Calculated properties

## NbZr2Te2 in I4/mmm, tetragonal
HSE06+D3(BJ) results
mean atomic volume: 22.0 Å^3/atom

## ordered YTe0.5Se0.5 in R3m, rhombohedral, uniaxially strained by -0.75% along [11-20]
BEEF-vdW results
mean atomic volume: 26.8 Å^3/atom

## LaYCu2Si2 in P-3m1
vdW-DF2 results
mean atomic volume: 21.4 Å^3/atom

## Sr6AsN in C2/m
hybrid DFT (HSE06) results
mean atomic volume: 40.2 Å^3/atom

## Al2LuY in P4/mmm, tetragonal
DFT (PBEsol) results
mean atomic volume: 21.8 Å^3/atom

## NiFe5 in P4/mmm, tetragonal, uniaxially strained by +3% along [001]
PET-OMat-S (machine-learned potential) results
remark: not the ground state
mean atomic volume: 11.7 Å^3/atom

## Hf2La2O5Se2 in I4/mmm, tetragonal
r2SCAN+D3(BJ) results
mean atomic volume: 18.4 Å^3/atom

## CaO2 in Pna21, orthorhombic
vdW-DF-cx results
mean atomic volume: 12.3 Å^3/atom